Simulation summary

bare Mo(110), band of the bend of SiH bonded to three Mo (the higher in wavenumber of 2 such; one mode per cell) at the reacting site before the step SiH3* → SiH2* + H* (earlier: SiH4 dissociates at its bond to H), 1.1 nm² cell
functional: rev-vdW-DF2
remark: not checked against measurements
out-of-plane IR intensity per cell: 0.0 km/mol

SiBrCl3* dissociation to SiCl3* + Br* over Si-terminated HfSi(210) (lattice constants b < c < a)
functional: optB88-vdW//rev-vdW-DF2
remark: the same calculation in rev-vdW-DF2 missed its lab check; the path may rise further; only an estimate, as no saddle converged
activation energy from the adsorbed reactant: 0.16 eV
apparent activation barrier, referenced to the gas-phase reactant: -0.68 eV

protonolysis channel of the gas-phase In(CH3)3 + CH3CH(CH3)OH reaction leading to In(CH3CH(CH3)O)(CH3)2 + CH4
functional: ωB97X-D3(BJ)
reacting In-C bond length in reactant 1: 2.15 Å
In-C Mayer BO (reacting bond, reactant 1): 1.03
Hirshfeld charge of In in the first reactant: 0.60 e
second reactant's reacting H–O bond length: 0.96 Å
Mayer bond order in reactant 2 of the H–O bond involved in the reaction: 0.98

InP(110) + 8.2 I/nm² (adsorbed on the bare surface), removal of one surface atom as PI3(g), 1.47 nm² surface cell
functional: HSE06//r2SCAN+rVV10
remark: not checked against measurements; a rebuilt layer, which a real surface needn't reach; an upper bound
energy cost of removal at the easiest site found, with any ligands abstracted from the surface: 2.93 eV

beta-Ga2O3 (C2/m), F on O's site next to Ti on Ga's site, charge +1, spin 1/2, on the O site with 3 Ga at a mean 1.91 Å and the Ga site with 6 O at a mean 2.00 Å, about C1 symmetry, nucleus: Ti with 5 O at 1.95 to 2.14 Å and 1 F at 2.14 Å, part of the defect and with the most spin
functional: HSE
∫(ρ↑ − ρ↓) dV over the atom's Voronoi cell: 0.908 electrons
integrated s spin density inside the atomic PAW sphere: 0.006 electrons
p contribution to the site's PAW-sphere spin magnetisation: 0.006 electrons
d-projected spin magnetization within the atom's PAW sphere: 0.880 electrons

interstitial O near the interface of orthorhombic HfO2(100) on amorphous SiO2, 5.6 Å into the orthorhombic HfO2 from interface 2, bonded to 3 Hf + 1 O at charge 0, bonded to 3 Hf at charge -2
functional: HSE
remark: one site in one model; this method missed its lab check
A_iso(17O) of the atom with the highest spin population, q = -1: -73.8 MHz

α-cristobalite SiO2(101) with 4.9 single Si-OH groups per nm², reaction O-H* + O-WF5* → (O)2WF4* + HF (later ligand exchange; following O-H* + WF6 → O-WF5* + HF; the grafted W is bonded to one O of the surface), 1.63 nm² surface cell
functional: transition-state theory on ωB97M-V//r2SCAN+rVV10
remark: r2SCAN+rVV10 missed its lab check on barriers
log10 of k in 1/s for the activated step at a temperature of 100 °C: -5.4
log10 of k in 1/s for the activated step at a temperature of 200 °C: -1.8
log10 of k in 1/s for the activated step at a temperature of 300 °C: 0.5
log10 of k in 1/s for the activated step at a temperature of 400 °C: 2.1

Si2Cl6* on Co/Si-terminated CoSi(100) precovered with 6.8 Cl*/nm², surface cell area 1.17 nm²
functional: r2SCAN+rVV10//rev-vdW-DF2
remark: the same calculation in rev-vdW-DF2 missed its lab check on clean surfaces; the slab's lower magnetic state isn't used
adsorbate binding energy (negative = attractive): -0.51 eV

bare GaAs(110), surface As atom (bonded to 3 Ga, and to Pt of the adsorbate; 0.2 Å below the adsorbate-free surface's top heavy atom) beside intact adsorbed Pt(MeCp)Me3, coverage 0.74 per nm²
functional: r2SCAN on r2SCAN+rVV10 geometries
remark: partly dissociated, with a bond stretched by over 18%
Bader charge on As in the ground state: -0.59 e
Bader charge on As in the core-hole state, including the charge of the hole: -0.68 e

amorphous Ga-Zn oxide (Ga:Zn = 1:5), O atom (bonded to 4 Zn; to 5 Zn without the defect; 3.02 Å from the defect) at interstitial H (charge +1; as a hydroxyl; nearest metals Zn at 2.5 Å, Zn at 2.5 Å, Zn at 2.6 Å, Zn at 2.8 Å and Zn at 2.9 Å)
functional: HSE06 on r2SCAN geometries
remark: such values missed their lab check; a learned potential made the glass; includes a lasting rearrangement of the glass
electric quadrupole coupling constant C_Q of the O-17 nucleus: -2.67 MHz

near-interface Si vacancy in Si4O5N2/Si(001), depth in Si = 3.4 Å, relative to interface 1
functional: r²SCAN
remark: one site in one model; a nearby site is lower; a lower state of another sort isn't counted; a broken-symmetry spin state; the same calculation in HSE06 missed its lab check
energy of the 0/-1 charge transition level above the valence-band maximum of silicon: 0.53 eV

Al2O3/GaN(0001) stack, Al atom (bonded to 4 O at 1.74 to 1.80 Å; 2.5 Å from the defect's centre; 1.6 Å into the amorphous Al2O3 from the interface at the N face (000-1) of GaN) at an N vacancy (charge +3; 0.9 Å into the GaN from the interface at the N face (000-1) of GaN) in a stack
functional: PBEsol ΔSCF on HSE06 geometries
remark: atoms' shifts narrowly missed their lab check; one small model of the interface; the glass has partly ordered; the frozen core made Al's shifts 12% off in test molecules
core-level shift (CLS) of Al 2p from its mean binding energy inside the pristine (defect-free) amorphous Al2O3: 1.41 eV
initial-state Al 2p CLS vs. the mean line of the defect-free a-Al2O3 interior: 1.45 eV
ΔBE(Al 2p), final-state component, w.r.t. avg. BE inside defect-free a-Al2O3: -0.04 eV

Sn adatom on clean wz-ZnO(10-10), single-adatom limit
functional: transition-state theory on HSE06//r2SCAN+rVV10 with r2SCAN+rVV10's prefactor
remark: the same calculation in r2SCAN+rVV10 missed its lab check on barriers; the adatom is metastable, as it's lower once it enters or rearranges the surface; assumes that the spin changes freely along the path; the prefactor is assumed, and may be tenfold off
site-to-site jump frequency per path along the easiest direction at 25 °C: 860000 s⁻¹
site-to-site jump frequency per path along the easiest direction at 100 °C: 2.4e+07 s⁻¹
site-to-site jump frequency per path along the easiest direction at 250 °C: 1e+09 s⁻¹
site-to-site jump frequency per path along the easiest direction at 400 °C: 8.4e+09 s⁻¹

ZrHfO4 (P-1), Ce-on-Hf substitution, ordered compound, μi set to the pure elements
functional: HSE
remark: a hybrid suits this metal reservoir poorly; not checked against measurements
midgap formation energy: 0.53 eV
defect charge state q (EF at midgap): 0.00 e
defect formation energy of the 0 charge state for EF at the valence band edge: 0.53 eV
defect formation energy of the -1 charge state for EF at the valence band edge: 4.10 eV

attack of HF2⁻ on Si(CH2Cl)(CH3)2-OSiH3 (a cluster representing a silylated oxide or low-κ dielectric film) that breaks the Si–O bond in water, explicit solvation by 3 further H2O, 1 mol dm⁻³ etchant, by an associative mechanism
functional: PBE0-D3(BJ)/SMD//B3LYP-D4
remark: this method missed its lab check; the change with temperature is unreliable
log₁₀(k_TST/s⁻¹) per bond (80 °C, [etchant] = 1 M): -0.9

amorphous mixed oxide of indium, gallium and zinc in the atomic proportions 1:1:4, O atom (bonded to 1 In and 3 Zn; 2.73 Å from the defect) at an O vacancy holding one H (charge -1; as H on metal; the missing O was bonded to 1 In and 3 Zn; nearest metals Zn at 1.7 Å, Zn at 1.9 Å, Zn at 2.0 Å, In at 2.4 Å and Zn at 3.6 Å)
functional: r²SCAN
remark: such values missed their lab check; a learned potential made the glass; it may ionize in a larger cell; metals trap two of the electrons, and in HSE06 such forms are almost never as stable as charge +1; includes a lasting rearrangement of the glass
electric quadrupole coupling constant C_Q of the O-17 nucleus: 3.88 MHz
quadrupolar asymmetry: 0.28

Hf(NMe2)4 adsorbed on bare anatase TiO2(001), molecularly adsorbed at 0.78 per nm²
functional: ωB97M-V//r2SCAN+rVV10
remark: not checked against measurements; the real surface's reconstruction is left out; the surface is metastable, as it has a lower form; at best metastable, as a reacted form is lower in r2SCAN+rVV10; a bond of the surface opens
electronic adsorption energy ΔE_ads, exothermic negative: -4.91 eV

m-ZrO2, defect pair of an O-site vacancy and a Nb-on-Zr substitution, charge -2, spin 1/2, on the O site with 4 Zr at a mean 2.21 Å, about C1 symmetry, nucleus: Zr with 6 O at 2.08 to 2.26 Å, 3.2 Å from the atom with the most spin
functional: PBEsol on HSE06 geometries
remark: hardly checked against measurements for such a metal; the isotropic part is numerically unsure by about 3 MHz; the isotropic part lacks core polarization
⁹¹Zr isotropic hyperfine coupling constant: 10.5 MHz

monoclinic HfO2 (P21/c), defect pair of a S-on-O substitution and a Nb-on-Hf substitution, charge-state-specific ground-state geometry
functional: DD-r2SCAN
remark: the supercell may bias an open shell's anisotropy; not checked against measurements
biaxial strain coefficient of the formation energy ((001) plane, tensile strain positive) in charge state -1, Fermi energy at the valence-band maximum: -320 meV/%
linear coefficient of E_f(ε) for uniaxial stress in the [100] direction, ε > 0 in tension, charge state -1, εF at the VBM: -68 meV/%

H-terminated 3C-SiC(001)-(2×1), reaction Cl(g) + H* → HCl(g) (abstraction by a radical) at a surface Si atom, 1.52 nm² surface cell
functional: r2SCAN+rVV10
remark: not checked against measurements; the path is probably at a poor site
reaction energy with both reactants and products at infinite separation: -0.88 eV
energy change from separated reactants to products still adsorbed on the surface: -1.12 eV
energy of desorption of the gaseous product: 0.24 eV

In-P scission by HOAc (aqueous, InP modeled as the cluster In(OH)2(H2O)-PH2), 3 additional explicit waters, etchant concentration 1 mol/L, via initial coordination of the entering group to the metal
functional: r2SCAN-D4/SMD//B3LYP-D4
remark: this method missed its lab check; includes the metal's uptake of water; the metal may hold too few waters
free energy of the In–O bond-breaking transition state TS4 relative to the isolated reactants at 25 °C: -2.4 kJ/mol
Gibbs energy of the fourth intermediate relative to the separated reactants, with the bond whole and a new group other than water on the metal, 25 °C: -15.9 kJ/mol
Gibbs free energy at 25 °C of the fifth transition structure (breaking In–P bond) referenced to the infinitely separated reactants: -7.1 kJ/mol
Gibbs energy ΔG of the post-reactive complex relative to the reactants at infinite separation (25 °C): -24.9 kJ/mol

step SiH2Cl2* → SiH2Cl* + Cl* on EtCp-precovered NiSi(111) (Ni/Si termination, 1.9 EtCp nm⁻²), surface cell area 1.54 nm²
functional: rev-vdW-DF2
remark: this method missed its lab check on clean surfaces' barriers; any barrier to entering the layer is left out; only an estimate, as no saddle converged
apparent activation barrier, referenced to the gas-phase reactant: -0.45 eV

a-GeS2, one CO2 molecule, most stable site in a single supercell, center 1.25 Å from the nearest unperturbed host atom, shortest guest–host distance d(O–S) = 3.12 Å, static
functional: r2SCAN+rVV10
remark: a learned potential made the glass; a structure isn't fully relaxed
7th highest harmonic normal-mode frequency of the gas species with the glass network fixed: 80 cm-1
8th highest harmonic normal-mode frequency of the gas species with the glass network fixed: 60 cm-1
9th highest harmonic normal-mode frequency of the gas species with the glass network fixed: 40 cm-1

cubic Sc2O3 (Ia-3), N on O's site next to a vacancy of Sc, charge -3, C1 symmetry, further mode above the host's phonon bands: the highest of 2 calculated, largest on an O with 3 Sc as neighbours
functional: r²SCAN
remark: the defect has a further local mode, which wasn't calculated
wave number within the harmonic approximation: 5504 cm-1